DFT results

Q: What does MACE-MPA-0 (machine-learned potential) give for monoclinic Pt-Cu compound PtCu2 (P21/m)?
A: The atomic volume is 13.4 Å³ per atom.

Task: estimate the r²SCAN result for cubic In4Se3S (Pm-3m).
Answer: atomic volume 24.6 Å³ per atom

Task: estimate the r²SCAN result for orthorhombic TiVGeSi3 (C222).
Answer: atomic volume 13.7 Å³ per atom

Q: What does PET-OMAD-S (machine-learned potential) give for monoclinic SnSiGe4C6 (Cm)?
A: The atomic volume is 12.3 Å³ per atom.